Calculated properties

Q: What does r2SCAN+SOC give for tetragonal YScAs [P4/nmm]?
A: The density of states N(E) averaged over approximately E$_F$ ± 0.2 eV is 0.733 states/eV per atom.

Task: estimate the HSE06 result for the (10-10) surface of Ca2Cu3Zn [P63/mmc] (9.2 Å film) (remark: doubtful: it includes the strain energy of another functional's geometry).
Answer: surface formation energy 0.62 J/m^2